Calculated properties

cubic Fe-Ir compound FeIr7 [Fm-3m, no. 225] | GGA-PBEsol (remark: not the ground state) | min. optical phonon freq. at Γ (imag. as negative) 85.58 1/cm
orthorhombic Sc-Ag-Al-Sn compound ScAgAlSn [Pmmm, no. 47], constrained to the ScAgGaSn lattice | PET-OMat-S (machine-learned potential) | min. optical phonon freq. at Γ (imag. as negative) 64.52 1/cm
trigonal Zn4SSeTe2 [P3m1, no. 156] | MACE-MPA-0 (machine-learned potential) | min. optical phonon freq. at Γ (imag. as negative) 31.92 1/cm
Li2InAlSeS3 [P1], +1.6% biaxial strain in the (001) plane | r²SCAN | min. optical phonon freq. at Γ (imag. as negative) 90.97 1/cm